Computed values

Formula & Case & Functional & Remark & Binding energy, positive = bound, referenced to 2 separate H interstitial atoms 5.0 Å into the amorphous InGaZnO4, at E_F = E_mid(a-InGaZnO4) [eV] \\
\hline
an O vacancy with added 2 H near the interface of amorphous SiO2 on amorphous InGaZnO4 (model 2) & 1.2 Å into the amorphous InGaZnO4 from interface 1 & HSE06 & one site in one model; the defect moves or rebonds away from this site; a nearby site is lower; a lower structure may be missing; the passivant doesn't stay bonded at the defect; binding against interstitial H probably comes from the glass's unlike sites, not an attraction; an unsure charge correction; not checked against measurements & 0.42 \\